formula; symmetry; case; theory; remark; result
C₁₀H₁₈Cu₂N₄O₁₀; P1̄; (1 0 0) facet, terminated by H (out of CuH₂C) over H (out of HO₂), N (out of NH), H (out of NH), 2 O (out of HO₂), CuHC (out of CuH₂C) and H, from the bulk band edges; hybrid DFT (HSE06); -; electron affinity (EA) 2.5 eV
ZnV2O6; Pbcn; Si on V's site; hybrid DFT (HSE06); -; "E(0/−) - E_VBM 1.34 eV; E_CBM - E(0/−) 2.16 eV"
Tl3BiCl6; P42/m; (001) surface, ending in 2 Cl over Tl3BiCl2, from the bulk band edges; hybrid DFT (HSE06); -; electron affinity (EA) 3.8 eV
LaZnPO; P4/nmm; O vacancy; r2SCAN with HSE06 band edges; further charges may be stable; "unpaired-spin count for q = +2 0.00; unpaired-spin count for q = +1 1"